When Ba$_3$BeO$_4$ in R$\bar{3}$c is calculated with HSE06, the theoretical E$_g$^dir is 4.35 eV. When Ti3C in P-3m1 is calculated with PBEsol, the net magnetic moment μ is 0.00 μB/atom. When BaTh5N6 in C2/m is calculated with r2SCAN, the crystal density is 10.64 g/cm3, the ΔE vs. competing phases is 73 meV per atom, the cohesive energy is 6.62 eV atom⁻¹ and the density of states at the Fermi level is 0.38 per eV per atom. We ran r2SCAN+rVV10 on the (0001) surface of Tl2Se in P63/mmc and found that its surface energy is 0.15 J m-2. When Cd$_2$O$_{12}$PdPtSm$_4$ in P$\bar{1}$ (U: 5, valence: 3) is calculated with r2SCAN+U, with Sm³⁺ and U = 5 eV, the position of the highest occupied 4f level (r2SCAN+U) is -4.0 eV and the position of the lowest unoccupied 4f level (r2SCAN+U) is 2.1 eV. When Al$_9$Co$_2$K in P6/mmm is calculated with r2SCAN, the ΔH$_f$ is -0.29 eV atom⁻¹. When NaPb2BiSe2S2 in R-3m is calculated with HSE06 with spin-orbit coupling, the minimum direct gap minus fundamental gap from HSE06 with spin-orbit coupling is 0.00 eV and the decrease in the HSE06 bandgap on including SOC is 0.57 eV. We ran r2SCAN on a (130)-oriented N$_2$OSc$_3$ surface in Immm and found that its electron work function is 1.58 eV. When a (121)-oriented olivine GeMg$_2$O$_4$ surface is calculated with r2SCAN+rVV10 (remark: perhaps lowered by a distortion), the surface energy is 1.55 J m-2. We ran r2SCAN on O$_6$TiZr$_2$ in P321 and found that its mean atomic volume is 11.8 A^3/atom. We ran r2SCAN+U on Ca$_3$Co$_2$Ge$_3$O$_{12}$ in Ia$\bar{3}$d and found that its crystal density is 4.63 g/cm3 and its ΔE vs. competing phases is 0 meV per atom. When MgAl2Te4 in P63mc is calculated with HSE06, the theoretical E$_g$^dir is 1.38 eV. When Ge$_2$SeTe$_2$ in Cmc2$_1$ is calculated with r2SCAN+rVV10, the crystal density is 6.09 g/cm3, the ΔE vs. competing phases is 79 meV per atom, the cohesive energy is 3.22 eV atom⁻¹ and the density of states at the Fermi level is 0.45 per eV per atom. We ran r2SCAN on the (101) surface of TiFeSb in P42/mmc and found that its surface energy is 1.40 J m-2. When ThCr2Si2-type Ir$_2$LaSi$_2$ is calculated with r2SCAN, the crystal density is 10.91 g/cm3, the ΔE vs. competing phases is -87 meV per atom, the cohesive energy is 6.62 eV atom⁻¹ and the density of states at the Fermi level is 0.31 per eV per atom. We ran r2SCAN on Al$_{33}$Co$_{14}$Ti$_{12}$ in P4/mmm and found that its crystal density is 4.71 g/cm3, its ΔE vs. competing phases is 18 meV per atom, its cohesive energy is 4.59 eV atom⁻¹ and its density of states at the Fermi level is 0.54 per eV per atom. We ran r2SCAN on O$_8$SbZr$_3$ in P1 and found that its mean atomic volume is 12.2 A^3/atom. We ran r2SCAN on the (0001) surface of Mg2Hf2C in P-3m1 and found that its surface energy is 0.92 J m-2. We ran r2SCAN+rVV10 on GeTe$_2$ in P2$_1$/c and found that its shear elastic modulus is 9 GPa and its elastic modulus (E) is 23 GPa. We ran r2SCAN on a (10$\bar{1}$2)-oriented Ag$_2$CrFS$_2$ surface in P$\bar{3}$m1 (remark: on (10−12), nearest to Cr and S) and found that its r2SCAN H$_2$* dissociation barrier is 1.17 eV, its r2SCAN E$_{act}$ for surface dissociation of H$_2$ (gas-phase initial state) is 1.08 eV, its final-state energy for H$_2$ dissociation onto adjacent sites (r2SCAN) is 0.87 eV and its E$_{TS}$ for H$_2$ dissociation in r2SCAN is 1.08 eV. When N$_9$Sc$_8$Th in P$\bar{3}$1m is calculated with r2SCAN, the mean atomic volume is 12.1 A^3/atom. We ran r2SCAN on Al$_4$Ni$_5$Si$_4$ in P$\bar{4}$3m and found that its crystal density is 5.08 g/cm3, its ΔE vs. competing phases is 28 meV per atom, its cohesive energy is 4.86 eV atom⁻¹ and its density of states at the Fermi level is 0.34 per eV per atom. We ran r2SCAN on As$_{19}$Mo$_{25}$ in Cm and found that its crystal density is 8.43 g/cm3, its ΔE vs. competing phases is 59 meV per atom, its cohesive energy is 4.68 eV atom⁻¹ and its density of states at the Fermi level is 0.46 per eV per atom. We ran r2SCAN on AlFeNb in Imma and found that its rms group velocity of electrons at the Fermi energy is 1.92 10⁵ m/s, its plasma frequency for light polarized along a is 1.84 eV, its b-axis plasma energy ħω_p is 2.18 eV and its Drude plasma frequency for E ∥ c is 2.03 eV. We ran r2SCAN on a (001)-oriented In$_3$MgN$_2$Ni$_8$ surface in P2/m and found that its non-dissociative CO$_2$ adsorption energy with the r2SCAN functional is -0.72 eV. When Bi$_8$FIn$_3$O$_{27}$RuTa$_4$ in P1 is calculated with HSE06, the ΔH$_f$ is -1.81 eV atom⁻¹. When the (021) surface of Y2C2Te in Pnma is calculated with r2SCAN+rVV10, the surface energy is 1.16 J m-2. When BeO$_2$Zn in Pna2$_1$ (ion: O, by: vacancy, directions: 3) is calculated with r2SCAN (on a learned potential's structures, which DFT didn't relax again where its forces were small, with any size correction from that potential's own relaxations), the migration barrier E$_m$ for 3D O diffusion by the vacancy mechanism is 1.24 eV. When the (100) surface of Pt6Al3Ge2Si in P21 is calculated with r2SCAN, the electron work function is 4.41 eV. When AgBeGaTe$_3$ in Cc is calculated with r2SCAN+rVV10, the bulk modulus is 53 GPa. We ran r2SCAN on Er$_2$PbPt$_2$Sm$_3$ in I$\bar{4}$2m and found that its shear elastic modulus is 23 GPa and its elastic modulus (E) is 63 GPa. We ran r2SCAN on Os$_2$Re$_2$YZr in Cmc2$_1$ and found that its ΔE vs. competing phases is 6 meV per atom and its density of states at the Fermi level is 0.63 per eV per atom.